Simulation summary

| compound | symmetry | functional | remark | In2CO–Al2CO mixing energy (P3m1 endmembers as reference) [meV atom⁻¹] |
|---|---|---|---|---|
| ordered Al1.5In0.5CO | P3m1, trigonal | DFT-r2SCAN | doubtful: it includes the strain energy of another functional's geometry | 102.0 |